Computed values

polar Pca2₁ orthorhombic Hf0.5Zr0.5O2, clamped to the polar phase's (011) plane at +1% biaxial strain, in its own lowest orientation, one quasi-random Hf16Zr16O64 cell by HSE06 on r2SCAN+rVV10 geometries (remark: not checked against measurements) => HOMO offset relative to the polar Pca2_1 film, with levels aligned at the anions 0.00 eV, conduction band minimum relative to that of the polar Pca21 film (aligned at the anions) 0.00 eV